When triclinic C9H5N (space group No. 2) is calculated with r2SCAN+D3(BJ), the directionally averaged hole effective mass (harmonic mean) is 3.178 mₑ.
We ran EV93 on orthorhombic CH4N2Se (space group No. 26) (remark: doubtful) and found that its directionally averaged hole effective mass (harmonic mean) is 1.319 mₑ.
When RTP (O5PRbTi) (under 2.5 GPa) is calculated with r2SCAN meta-GGA (remark: doubtful), the directionally averaged hole effective mass (harmonic mean) is 1.966 mₑ.
We ran LAK on tetragonal Ca3Hf2S7 (space group No. 139) and found that its directionally averaged hole effective mass (harmonic mean) is 0.699 mₑ.
We ran DFT (PBEsol) on tetragonal tungstic oxide (space group No. 130) (+1.5% uniaxial deformation along [001]) (remark: doubtful) and found that its directionally averaged hole effective mass (harmonic mean) is 1.786 mₑ.
We ran SCAN+rVV10 on hexagonal zirconium(IV) sulfide (space group No. 186) ((0001) plane strained biaxially by -1%) and found that its directionally averaged hole effective mass (harmonic mean) is 0.816 mₑ, its energy difference ΔE with respect to the unstrained lattice is 2.547 meV atom⁻¹ and its mean in-plane normal stress in the tension-positive convention is -1.681 GPa.
We ran GLLB-SC on γ-TeO2 (space group P212121) and found that its directionally averaged hole effective mass (harmonic mean) is 3.874 mₑ.
We ran DFT (PBEsol) on chalcopyrite LiGaTe2 (space group I-42d) and found that its directionally averaged hole effective mass (harmonic mean) is 0.332 mₑ.
We ran BEEF-vdW on CuAgSbO3 (space group Pc) (remark: doubtful) and found that its directionally averaged hole effective mass (harmonic mean) is 3.009 mₑ.
We ran vdW-DF-cx on orthorhombic GeO4Si (space group No. 43) (+3% uniaxial deformation along [001]) and found that its directionally averaged hole effective mass (harmonic mean) is 2.181 mₑ, its energy difference ΔE with respect to the unstrained lattice is 2.269 meV atom⁻¹ and its uniaxial stress (+ tensile, − compressive) is 1.718 GPa.
We ran vdW-DF-C09 on rhombohedral CdS4Sb2 (space group No. 166) and found that its directionally averaged hole effective mass (harmonic mean) is 1.429 mₑ.
We ran DFT (PBEsol) on monoclinic Bi4Cs4HgRb4Zn (space group No. 12) (remark: doubtful) and found that its directionally averaged hole effective mass (harmonic mean) is 1.084 mₑ.
When triclinic C10H6F6N2O2 (space group No. 2) (under 2 GPa) is calculated with rVV10, the directionally averaged hole effective mass (harmonic mean) is 3.708 mₑ.
We ran DFT (PBEsol) on Sr2PdH4 (space group I4/mmm) and found that its directionally averaged hole effective mass (harmonic mean) is 1.011 mₑ, its shear modulus (VRH average) is 22.53 GPa, its Young's modulus E in the Hill approximation is 57.38 GPa, its single-crystal elastic constant C11 is 86.12 GPa and its single-crystal elastic constant C12 is 17.64 GPa.
We ran r2SCAN meta-GGA on M-fergusonite lutetium orthoniobate and found that its directionally averaged hole effective mass (harmonic mean) is 1.834 mₑ, its shear modulus (VRH average) is 65.17 GPa, its Young's modulus E in the Hill approximation is 172.5 GPa, its Poisson's ratio (Hill) is 0.323 and its longitudinal sound velocity vl (polycrystalline) is 5.676 km/s.
We ran r2SCAN meta-GGA on cubic AgCs2F6Rh (space group No. 225) (remark: doubtful) and found that its directionally averaged hole effective mass (harmonic mean) is 6.469 mₑ.
We ran r2SCAN meta-GGA on Cs2PbClI3 (space group Immm) and found that its directionally averaged hole effective mass (harmonic mean) is 0.328 mₑ.
When Rb2LiNF6 (space group Fm-3m) is calculated with DFT (PBEsol) (remark: doubtful), the directionally averaged hole effective mass (harmonic mean) is 3.853 mₑ.
We ran mBJ on C5H5FIN (space group P21/m) (remark: doubtful) and found that its directionally averaged hole effective mass (harmonic mean) is 3.295 mₑ.
We ran r2SCAN meta-GGA on monoclinic HgPb3SSe3 (space group No. 8) and found that its directionally averaged hole effective mass (harmonic mean) is 0.332 mₑ, its shear modulus (VRH average) is 16.22 GPa, its Young's modulus E in the Hill approximation is 40.84 GPa, its Poisson's ratio (Hill) is 0.259 and its longitudinal sound velocity vl (polycrystalline) is 2.539 km/s.
We ran rev-vdW-DF2 on triclinic Cl2N3SSeV (space group No. 2) and found that its directionally averaged hole effective mass (harmonic mean) is 2.243 mₑ.
We ran r2SCAN meta-GGA on orthorhombic GaIn3P4 (space group No. 38) and found that its directionally averaged hole effective mass (harmonic mean) is 0.190 mₑ.
We ran rev-vdW-DF2 on triclinic niobia (space group No. 2) (under 8 GPa) and found that its directionally averaged hole effective mass (harmonic mean) is 1.046 mₑ.
When CaZn3O4 (space group Cm) is calculated with LAK (remark: doubtful), the directionally averaged hole effective mass (harmonic mean) is 0.968 mₑ.
We ran r2SCAN meta-GGA on Y3Sc2GaN6 (space group Pmm2) and found that its directionally averaged hole effective mass (harmonic mean) is 0.391 mₑ.
When orthorhombic copper(II) metasilicate (space group No. 51) ((001) plane strained biaxially by -1.6%) is calculated with rev-vdW-DF2 (remark: not the ground state; doubtful: the gap is so narrow that the bands may be inverted), the directionally averaged hole effective mass (harmonic mean) is 2.236 mₑ.
When tetragonal CdNO2Ta (space group No. 99) is calculated with SCAN, the directionally averaged hole effective mass (harmonic mean) is 1.151 mₑ.
We ran DFT-LDA on monoclinic C7H3BrN4 (space group No. 4) (under 1.5 GPa) and found that its directionally averaged hole effective mass (harmonic mean) is 1.401 mₑ.
When tetragonal MoO12W3 (space group No. 107) (under 9 GPa) is calculated with mTASK (remark: doubtful), the directionally averaged hole effective mass (harmonic mean) is 1.497 mₑ.
We ran r2SCAN meta-GGA on monoclinic Cu7InO4 (space group No. 12) and found that its directionally averaged hole effective mass (harmonic mean) is 1.487 mₑ.
We ran revTPSS on Mo4SSe3Te4 (space group Cm) and found that its directionally averaged hole effective mass (harmonic mean) is 1.704 mₑ.
We ran DFT (PBEsol) on tetragonal Li2NbO4Tl (space group No. 121) (remark: doubtful) and found that its directionally averaged hole effective mass (harmonic mean) is 2.690 mₑ.